crystal	space group	theory	calculated E$_{gap}$ [eV]
Rb$_2$Pa(PO$_4$)$_2$	P$\bar{3}$	HSE06	3.16
BiSe$_2$	C2/m	GW (G0W0@r2SCAN)	0.82
FeGaTeO$_6$	P$\bar{3}$1c	HSE06	3.48
Sr4N2AtBr	R-3m	HSE06	2.68
SrCa$_2$GaO	P4/mmm	r2SCAN	0.00
CaLa2Au6	P6/mmm	r2SCAN	0.00
Pd$_{15}$PtCu$_4$	P4/mmm	r2SCAN	0.00
GdBiBr$_6$	C2	HSE06	4.36